{"compound": "C28H24N6NiO4S4", "space_group": "No. 2", "method": "r²SCAN with spin–orbit coupling", "valence spin splitting [meV]": 0.00, "valence spin splitting coefficient α [eV Å]": 0.00, "conduction spin splitting [meV]": 0.00, "conduction spin splitting coefficient α [eV Å]": 0.00}
{"compound": "BaHgCr2O8", "space_group": "R-3", "method": "r²SCAN with spin–orbit coupling", "valence spin splitting [meV]": 0.00, "valence spin splitting coefficient α [eV Å]": 0.00, "conduction spin splitting [meV]": 0.00, "conduction spin splitting coefficient α [eV Å]": 0.00}
{"compound": "titanium disulfide", "space_group": "No. 166", "method": "r²SCAN with spin–orbit coupling", "valence spin splitting [meV]": 0.00, "valence spin splitting coefficient α [eV Å]": 0.00, "conduction spin splitting [meV]": 0.00, "conduction spin splitting coefficient α [eV Å]": 0.00}
{"compound": "Ba2 Hg1 Sb2", "space_group": "No. 36", "method": "r²SCAN with spin–orbit coupling", "valence spin splitting [meV]": 27, "valence spin splitting coefficient α [eV Å]": 0.96, "conduction spin splitting [meV]": 19, "conduction spin splitting coefficient α [eV Å]": 0.77}
{"compound": "At1 Fr3 O6 Rb2", "space_group": "No. 12", "method": "r²SCAN with spin–orbit coupling", "valence spin splitting [meV]": 0.00, "valence spin splitting coefficient α [eV Å]": 0.00, "conduction spin splitting [meV]": 0.00, "conduction spin splitting coefficient α [eV Å]": 0.00}
{"compound": "stannite-type silver zinc tin sulfide", "method": "r²SCAN with spin–orbit coupling", "valence spin splitting [meV]": 0.00, "valence spin splitting coefficient α [eV Å]": 0.06, "conduction spin splitting [meV]": 0.00, "conduction spin splitting coefficient α [eV Å]": 0.19}
{"compound": "Al2 K1 O6 V1", "space_group": "No. 15", "method": "r²SCAN with spin–orbit coupling", "valence spin splitting [meV]": 0.00, "valence spin splitting coefficient α [eV Å]": 0.00, "conduction spin splitting [meV]": 0.00, "conduction spin splitting coefficient α [eV Å]": 0.00}
{"compound": "Cd2 I1 K1 O6", "space_group": "No. 146", "method": "r²SCAN with spin–orbit coupling", "valence spin splitting [meV]": 9, "conduction spin splitting [meV]": 0.00}